DFT results

amorphous HfO2 with 6.7 OH per nm², reaction O-H* + HfCp(NMe2)3 → O-Hf(C5H5)(NMe2)2* + HNMe2 (HfCp(NMe2)3 = (cyclopentadienyl)tris(dimethylamido)hafnium) at a full inhibitor layer of acetic acid (bound by AcOH + OH* → C2H3O2* + H2O; 6.7 per nm²), less one molecule per cell,, 1.19 nm² cell, gas at 10 Pa by transition-state theory on r²SCAN+rVV10 (remark: not checked against measurements; a surface atom is drawn up, over an unknown barrier; from a constrained structure, not a true saddle; one patch of a glass that a learned potential made; other bonds change too; the separated products may be too high; the top may be a constrained point on the way into the layer; with estimated vibrations) → log10 of the net rate per site in s⁻¹, ignoring competing reactions (150 °C) -28.2, log10 of the net rate per site in s⁻¹, ignoring competing reactions (250 °C) -24.2, log10 of the net rate per site in s⁻¹, ignoring competing reactions (350 °C) -21.5
clean Si(001)-2×1, with one As atom in the nearest like top site that isn't bonded to the site, reaction GeH4(g) → GeH3* + H* (dissociative adsorption) at the two atoms of one dimer (bare Si and bare Si), 2.36 nm² cell by transition-state theory on r²SCAN+rVV10 (remark: this method missed its lab check on barriers) → log10 of the rate of crossing the barrier in s⁻¹ (from the gas at 1 Torr, per free site, 400 °C) 3.0, log10 of the rate of crossing the barrier in s⁻¹ (from the gas at 1 Torr, per free site, 600 °C) 3.0, log10 of the rate of crossing the barrier in s⁻¹ (from the gas at 1 Torr, per free site, 800 °C) 3.1, log10 of the rate of crossing the barrier in s⁻¹ (from the gas at 1 Torr, per free site, 1000 °C) 3.1, log10 of the rate constant of crossing the barrier in s⁻¹ (from the adsorbed state, 400 °C) 9.9, log10 of the rate constant of crossing the barrier in s⁻¹ (from the adsorbed state, 600 °C) 10.4
polar orthorhombic (Pca21) ZrO2 with Si on 6.25% of the cation sites, stress-free, one quasi-random Zr30Si2O64 cell by r²SCAN+rVV10 → volume per cation site 33.89 Å³, mean polar displacement of the anions from their fluorite sites 0.215 Å
the gas-phase protolysis Zn(C2H5)2 + CH3CH(CH3)OH → Zn(CH3CH(CH3)O)(C2H5) + C2H6 by PBE0-D3(BJ)//ωB97X-D3(BJ) (remark: the same calculation in ωB97M-V missed its lab check on activation energies) → activation enthalpy at 298 K (from separated reactants, singlet path) 49.2 kJ/mol
gaseous FeI(CO)3, name: tricarbonyliodoiron by ωB97X-D3(BJ) (remark: a ground state's spin is unsure) → largest C-Fe-I angle 180 degrees
dissociative attachment process e + Si$_2$Cl$_6$ → Cl + Si(SiCl$_3$)Cl$_2$⁻ in the gas phase by ωB97M-V//ωB97X-D3(BJ) (remark: not checked against measurements) → thermochemical threshold energy at 0 K 1.42 eV
methylated amorphous SiO2 (a model of SiOCH), with 2.8 Si-CH3 and 1.4 OH per nm², reaction O-H* + SiMe3(NEt2) → O-SiMe3* + HNEt2 (SiMe3(NEt2) = (diethylamino)trimethylsilane), 1.45 nm² cell, gas at 10 Pa by transition-state theory on rev-vdW-DF2//r²SCAN+rVV10 (remark: this method missed its lab check on sticking probabilities; one patch of a glass that a learned potential made; the slab may have a lower form) → log10 of the net rate per site in s⁻¹, ignoring competing reactions (150 °C) -0.7, log10 of the net rate per site in s⁻¹, ignoring competing reactions (250 °C) -1.2, log10 of the net rate per site in s⁻¹, ignoring competing reactions (350 °C) -1.5, log10 of the net rate per site in s⁻¹, ignoring competing reactions (450 °C) -1.7
ZrSiO4 (space group I41/amd), interstitial W by HSE → distance from the W atom to its nearest neighbour, O (charge -1) 2.13 Å, distance from the W atom to its nearest neighbour, O (charge -2) 2.14 Å, distance from the W atom to its nearest neighbour, O (charge -4) 2.15 Å
WOCl* dissociation to WCl* + O* at the (110) surface of tungsten by RPBE//rev-vdW-DF2 (remark: this method puts whole depositions too far uphill) → reaction energy (each species adsorbed separately) -0.08 eV
beta-Ga$_2$O$_3$, substitutional As on the O site (As$_{\mathrm{O}}$), O sublattice position coordinated by 3 Ga atoms, mean separation 1.91 Å, total spin magnetization 1 μB (charge state +2), 0 μB (charge state +1), metastable state of the +1 defect by DD-r²SCAN (remark: one charge is never the lowest (negative U); such values missed their lab check) → vertical emission energy if radiative (electron capture at charge +2) 1.46 eV, vertical photoionization energy (electron release from charge +1) 3.80 eV
aqueous conversion of [TiO(H3SiO4)(OH)2]⁻ (tetrahedral, singlet, ligand bound by 1 O, protonated at O ×3) to [Ti(H3SiO4)(OH)4]⁻ (trigonal bipyramidal, singlet, ligand bound by 1 O, protonated at O ×3), balanced by liquid water; ligand, in any protonation state: silicate by r²SCAN-D4/SMD//B3LYP-D4 with no outer waters (remark: not checked against measurements) → standard Gibbs energy change at 25 °C 9.3 kJ/mol
hexagonal La$_2$O$_3$ (space group P$\bar{3}$m1), substitutional N on the O site next to a vacant La site (N$_{\mathrm{O}}$–Va$_{\mathrm{La}}$), most stable geometry for each charge state by HSE (remark: the supercell may bias an open shell's anisotropy; not checked against measurements) → slope of the formation energy with tensile biaxial strain in the (001) plane (charge +1, Fermi level at the valence band top) 66 meV/%, slope of the formation energy with tensile strain under uniaxial stress along [100] (charge +1, Fermi level at the valence band top, minimum over orientations) 2 meV/%, slope of the formation energy with tensile strain under uniaxial stress along [100] (charge +1, Fermi level at the valence band top, maximum over orientations) 16 meV/%
Ru(0001) fully covered with fcc-site H, surface Ru atom (bonded to 2 H and 9 Ru; level with the adsorbate-free surface's top heavy atom) beside reacted ClF3 (split into ClF2 (on Ru) and F (on Ru)), areal coverage of 0.99 per square nanometer by PBEsol ΔSCF on r²SCAN+rVV10 geometries (remark: its lab check passed, but had no case like this; other products may be lower) → core-level Ru 3d5/2 binding energy (from the Fermi level, calibrated to one measured line) 279.71 eV, core-level Ru 3d5/2 binding-energy shift (relative to the substrate's own line) -0.28 eV
Nb (space group Im-3m), P on Nb's site at the coherent twin boundary on (112), after sliding sideways from the ideal structure by r²SCAN → Bader charge of P (on the site nearest the fault plane) -1.41 e, distance from P to its nearest atom (on the site nearest the fault plane) 2.732 Å, Bader charge of P (far from the fault) -1.41 e, distance from P to its nearest atom (far from the fault) 2.8 Å, relaxation volume (far from the fault) -7.2 Å³
amorphous Si3N4 with 4.3 NH2 and 4.3 NH per nm², carrying the product of Ru(tmm)(CO)3 → Ru(tmm)(CO)2* + CO, reaction Ru(tmm)(CO)2* + H2 → Ru(tmm)(CO)(H2)* + CO, surface cell area 1.16 nm², p = 10 Pa by transition-state theory on ωB97M-V//r²SCAN+rVV10 (remark: not checked against measurements; a lower path may exist; its edge-sharing tetrahedra may be unusually reactive; one patch of a glass that a learned potential made; the slab has a lower form; with estimated vibrations) → log10 of the net rate per site in s⁻¹, ignoring competing reactions (150 °C) -20.1, log10 of the net rate per site in s⁻¹, ignoring competing reactions (250 °C) -15.5, log10 of the net rate per site in s⁻¹, ignoring competing reactions (350 °C) -12.4, log10 of the net rate per site in s⁻¹, ignoring competing reactions (450 °C) -10.1
anatase TiO2 with 2 B for Ti and 1 O vacancy in 12 formula units, lowest arrangement found, stress-free, space group P1 by DD-PBE0 on r²SCAN+rVV10 geometries (remark: not checked against measurements) → calculated band gap 4.1 eV
gas-phase dissociative ionization e⁻ + BF3(SMe2) → BF3⁺ + Me2S + 2 e⁻ by r²SCAN-D4//ωB97X-D3(BJ) (remark: not checked against measurements) → thermochemical threshold energy at 0 K 15.31 eV
gas-phase DI channel e⁻ + ReCl$_3$ → 2e⁻ + ReCl$_2$⁺ + Cl by ωB97M-V//ωB97X-D3(BJ) (remark: not checked against measurements) → thermochemical threshold energy at 0 K 12.20 eV
LiCaPb (space group P$\bar{6}$m2), r2SCAN-optimized geometry by r²SCAN + Boltzmann transport with a constant mean free path (remark: not checked against measurements) → transverse orbital magnetoresistance Δρ/ρ (averaged over three axes, with field times mean free path at 100 T nm) 1.3 %, transverse orbital magnetoresistance Δρ/ρ (averaged over three axes, with field times mean free path at 1000 T nm) 36 %, longitudinal orbital magnetoresistance Δρ/ρ (averaged over three axes, with field times mean free path at 100 T nm) 0.27 %, longitudinal orbital magnetoresistance Δρ/ρ (averaged over three axes, with field times mean free path at 1000 T nm) 3.2 %
(3 NH$_2$ + 1 NH$_3$) per 4 top Al atoms on AlN(0001), reaction N-H* + Hf(MeCp)2Me2 → N-Hf(MeCp)Me2* + MeCpH (Hf(MeCp)2Me2 = dimethylbis(methylcyclopentadienyl)hafnium), surface cell area 1.00 nm², p = 10 Pa by transition-state theory on r²SCAN+rVV10 (remark: this method missed its lab check on sticking probabilities; a higher saddle may lie on the way; a lower path may exist; crowded by its periodic images; the polar slab has an unscreened field; with estimated vibrations) → log10 of the prefactor of the reaction from the adsorbed state in s⁻¹ (250 °C) 11.5, log10 of the rate constant of the reaction from the adsorbed state in s⁻¹ (250 °C) -13.0
gaseous SnMe3(SiMe3), name: trimethyl(trimethylsilyl)tin by binary-encounter-Bethe (BEB) theory on Hartree-Fock orbitals with an ωB97M-V threshold (remark: not checked against measurements) → total electron-impact ionization cross section at 70 eV 25.1 Å², total electron-impact ionization cross section at 100 eV 24.0 Å², total electron-impact ionization cross section at 200 eV 18.4 Å², total electron-impact ionization cross section at 500 eV 10.5 Å², total electron-impact ionization cross section at 1000 eV 6.30 Å²
K (space group Fm$\bar{3}$m), r2SCAN-optimized geometry by HSE → ballistic conductance per area (across the (001) plane) 0.326 ×10¹⁵ S/m², ballistic conductance per area (across the (110) plane) 0.327 ×10¹⁵ S/m², ballistic conductance per area (across the (111) plane) 0.326 ×10¹⁵ S/m²
zinc-blende InAs (space group F-43m), Ge on As's site by DD-RSH-CAM → distance from the Ge atom to its nearest neighbour, In (charge 0) 2.58 Å, displacement of the Ge atom from the lattice site (charge 0) 0.01 Å
4H-SiC, native C interstitial (C$_{\mathrm{i}}$), most stable geometry for each charge state by r²SCAN (remark: not checked against measurements) → lowest principal value of the elastic dipole (positive if it expands the crystal) (charge +2, Fermi level at the valence band top) 8.5 eV, middle principal value of the elastic dipole (positive if it expands the crystal) (charge +2, Fermi level at the valence band top) 15.8 eV, highest principal value of the elastic dipole (positive if it expands the crystal) (charge +2, Fermi level at the valence band top) 24.3 eV